When the reaction HF(g) → HF(surface, split or whole) on F-bearing a-HfO2 + 0.8 HF(ads)/nm² in a rearranged geometry (1.20 nm² slab cell) is calculated with r2SCAN+rVV10 (remark: not checked against measurements; one patch of a glass that a learned potential made), the mean reaction energy (from zero up to this coverage) is -1.43 eV. When a pair of C atoms occupying interstitial sites in cubic Mo in Im-3m (3.67 Å pair in a 108-site cell, 6 Mo in the first shell of each C, 1 host atom common to both) is calculated with RPBE on rescaled r2SCAN geometries (remark: not checked against measurements; the interaction reaches far, so further shells and periodic images may matter), the binding energy (positive if they attract) is 0.278 eV. We ran LAK ΔSCF on r2SCAN geometries on a Ga atom (with a share of the trapped electrons; neighbours O at 1.84, 1.84 and 1.95 Å; nearest metal In at 2.68 Å; 1.63 Å from the defect) at an O vacancy (charge 0; the missing O was bonded to 1 In and 2 Ga; nearest metals In at 1.6 Å, Ga at 1.6 Å, Ga at 2.5 Å, Ga at 3.3 Å and Ga at 3.6 Å) in underdense amorphous InGaZnO4 of density 4.75 g/cm³ (remark: not checked against measurements; a learned potential made the glass; includes a lasting rearrangement of the glass) and found that its core-level Ga 2p binding-energy shift (relative to its element's mean in the defect-free film) is -0.84 eV. We ran B2GP-PLYP-D3(BJ)//ωB97X-D3(BJ) on the gas-phase dissociative ionization e⁻ + (CH2SiCl2)2 → C2H3Cl4Si2⁺ (SMILES Cl[Si]1(Cl)[CH][Si](Cl)(Cl)C1) (rearranged) + H + 2 e⁻ (parent molecule: 1,1,3,3-tetrachloro-1,3-disilacyclobutane) (remark: not checked against measurements) and found that its thermochemical threshold energy at 0 K is 12.61 eV. When the gas-phase dissociation ZnMe(CH2tBu) → Zn(CH2tBu) + CH3 is calculated with r2SCAN-D4//ωB97X-D3(BJ) (remark: not checked against measurements), the bond dissociation energy at 0 K is 2.88 eV. We ran HSE06 (relaxed in HSE06) on interstitial O in amorphous In-Zn oxide (In:Zn = 1:3) (at a site where it rests at charge 0 as a peroxide ion, with O bonded to Zn at 2.07 Å, In at 2.28 Å, In at 2.41 Å, and O bonded to Zn at 2.05 Å, Zn at 2.10 Å, In at 2.22 Å) (remark: a learned potential made the glass; not checked against measurements, and a related check on crystals missed; one site in one model; includes a lasting rearrangement of the glass) and found that its effective correlation energy U is -0.20 eV. We ran ωB97M-V//ωB97X-D3(BJ) on gaseous CH3CH2CH2CH2CH2 (remark: not checked against measurements; the ion is at best metastable) and found that its adiabatic electron affinity is -0.02 eV. We ran r2SCAN+rVV10 on tetragonal ZrO2 (P42/nmc) (coherent with the (011) plane of the polar phase at -2% biaxial strain, in its own most stable orientation) and found that its effective coordination number of Zr is 6.8, its mean bond length of Zr is 2.154 Å, its effective coordination number of O is 3.4 and its mean bond length of O is 2.153 Å. When interstitial molecular O2 in amorphous gallium zinc oxide (Ga:Zn = 2:1) (E_F = E_C, O2 gas reference, site bordering a void, molecular O2 with S = 1 for q = 0, O–Zn bond length 2.44 Å, other O without metal bonds) is calculated with HSE06 (remark: a learned potential made the glass; not checked against measurements, and a related check on crystals missed; without dispersion; one site in one model), the formation energy (charge 0) is 0.71 eV, the formation energy (charge -1) is -0.21 eV and the formation energy (charge -2) is -0.91 eV. We ran LAK on r2SCAN geometries on SiGe (space group F-43m) doped with Bi to 1.5×10²¹ cm⁻³ (6.25% substitution of Si) (ordered alloy, neutral dopants in a periodic supercell, undoped r2SCAN lattice parameters, without SOC) (remark: not checked against measurements) and found that its energy of the conduction valley at L relative to the band edge (undoped host) is 0.450 eV. We ran LDA on r2SCAN+rVV10 geometries on (001)-oriented polar orthorhombic HfO2 (space group Pca2_1) between short-circuited (110)-oriented molybdenum electrodes (6 cation monolayers, bcc molybdenum epitaxially strained to the film, atomically sharp interfaces, single domain, P measured from cubic fluorite) (remark: the same calculation in HSE06 missed its lab check; the film is so thin that its interfaces distort its middle) and found that its electron barrier (interface that the polarization points away from) is 1.62 eV, its electron barrier (interface that the polarization points toward) is 1.81 eV, its hole barrier (interface that the polarization points away from) is 2.73 eV and its hole barrier (interface that the polarization points toward) is 2.54 eV. When the water-solvated [Sr(SO4)(H2O)7] complex (dodecahedral, singlet, ligand bound by 1 sulfuryl O; ligand, in any protonation state: sulfate) is calculated with B3LYP-D4/C-PCM with no outer waters, the bond length from Sr to the ligand's sulfuryl O is 2.629 Å, the shortest bond length from Sr to water is 2.586 Å and the longest bond length from Sr to water is 2.702 Å. We ran RPBE//rev-vdW-DF2 on NH2 adsorbed on Si-terminated ZrSi2(021) (axes c < a < b) (remark: the same calculation in rev-vdW-DF2 missed its lab check) and found that its formation energy (against NH3(g) and H2(g)) is -0.99 eV. When Si on Co's site in Co in Fm-3m is calculated with PBEsol, the local moment on the solute is -0.1 μB and the change in the total moment from the defect is -3.6 μB. We ran HSE06 on Zr replacing Te in paratellurite (TeO2) (remark: this charge state isn't settled) and found that its distance from the Zr atom to its nearest neighbour, O (charge -2) is 1.98 Å and its displacement of the Zr atom from the lattice site (charge -2) is 0.16 Å. When the etch step (*Ge)3GeF + HCl(g) → (*Ge)2GeClF + *GeH (HCl breaking the Ge-Ge back bond) on slab of Ge(111) whose top-layer atoms are each capped with one H (A_cell = 1.25 nm²) is calculated with rev-vdW-DF2//r2SCAN+rVV10 (remark: not checked against measurements), the adsorption energy before reaction (negative if bound) is -0.31 eV and the reaction energy (from the separated reactants to the product) is 0.20 eV. We ran r2SCAN ΔSCF on r2SCAN+rVV10 geometries on an O atom (in a molecule with no bond to the surface; bonded to C; accepting 2 H bonds from O) of intact adsorbed HCOOH on hydroxylated α-Al2O3(0001) (15.3 bridging OH/nm²) (at a coverage of 0.73/nm²) (remark: not checked against measurements) and found that its core-level O 1s binding-energy shift (relative to O bonded to C in gaseous HCOOH) is -1.95 eV, its initial-state part of the O 1s shift (relative to O bonded to C in gaseous HCOOH) is -0.66 eV and its final-state (screening) part of the O 1s shift (relative to O bonded to C in gaseous HCOOH) is -1.29 eV. We ran r2SCAN on Te on Si's site next to interstitial H in diamond cubic Si in Fd-3m (charge +1, C3v symmetry, local vibrational mode: the 2nd highest of 2, a bend or wag of H across its bond to Si, 2-fold degenerate) and found that its isotope shift of the harmonic wavenumber (D in place of the defect's H) is -227.0 cm-1 and its harmonic H/D wavenumber ratio (D in place of the defect's H) is 1.397. We ran B2GP-PLYP-D3(BJ)//ωB97X-D3(BJ) on the gas-phase DEA channel GeH3(CH=CH2) + e⁻ → C2H3⁻ + GeH3 (remark: not checked against measurements) and found that its thermochemical threshold energy at 0 K is 3.07 eV. We ran binary-encounter-Bethe (BEB) theory on Hartree-Fock orbitals with an ωB97M-V threshold on gaseous InH(OH) (name: hydrido(hydroxo)indium) (remark: not checked against measurements) and found that its electron-impact ionization rate coefficient (Maxwellian electrons, kT = 2 eV) is 3.2e-16 m³/s, its electron-impact ionization rate coefficient (Maxwellian electrons, kT = 3 eV) is 1.9e-15 m³/s, its electron-impact ionization rate coefficient (Maxwellian electrons, kT = 5 eV) is 1e-14 m³/s and its electron-impact ionization rate coefficient (Maxwellian electrons, kT = 10 eV) is 4.6e-14 m³/s. We ran r2SCAN on an O atom (neighbours Zn at 1.89 Å (which has 2 O), Zn at 2.00 Å (4 O), Zn at 2.00 Å (4 O), Zn at 2.02 Å (4 O); 3.13 Å from the defect) at an O vacancy (charge +1; the missing O was bonded to 1 In and 3 Zn; nearest metals Zn at 1.9 Å, Zn at 2.5 Å, In at 2.5 Å, Zn at 2.7 Å and Zn at 3.0 Å) in amorphous In-Zn oxide (In:Zn = 1:2) (remark: a learned potential made the glass; this form is never the stable one in HSE06) and found that its net s spin on the atom (in its PAW sphere) is 0.004 electrons and its net p spin on the atom (in its PAW sphere) is 0.049 electrons. We ran r2SCAN-D4//ωB97X-D3(BJ) on the gas-phase ion-pair formation e⁻ + AlH(SMe) → AlH⁺ + SMe⁻ + e⁻ (remark: not checked against measurements) and found that its thermochemical threshold energy at 0 K is 8.97 eV. When gaseous MoCl4(OMe) (name: tetrachloro(methoxo)molybdenum) is calculated with binary-encounter-Bethe (BEB) theory on Hartree-Fock orbitals with an ωB97M-V threshold (remark: not checked against measurements; its ionization threshold is unsure; Hartree-Fock's electronic state may differ from DFT's), the electron-impact ionization rate coefficient (Maxwellian electrons, kT = 2 eV) is 3.2e-16 m³/s, the electron-impact ionization rate coefficient (Maxwellian electrons, kT = 3 eV) is 3.1e-15 m³/s, the electron-impact ionization rate coefficient (Maxwellian electrons, kT = 5 eV) is 2.3e-14 m³/s and the electron-impact ionization rate coefficient (Maxwellian electrons, kT = 10 eV) is 1.3e-13 m³/s. We ran RPBE//r2SCAN+rVV10 on the reaction Ru(EtCp)2 → C14H17Ru* + H* (by C-H scission, with the H going to the surface's O; Ru(EtCp)2 = bis(ethylcyclopentadienyl)ruthenium) on Ru(0001)-(2×2)-O (0.25 ML, hcp sites) (in-plane cell area 1.01 nm²) (remark: r2SCAN+rVV10 missed its lab check on barriers; a higher saddle may lie on the way; crowded by its periodic images; the saddle covers only part of the step) and found that its activation barrier (from the adsorbed state) is 0.86 eV.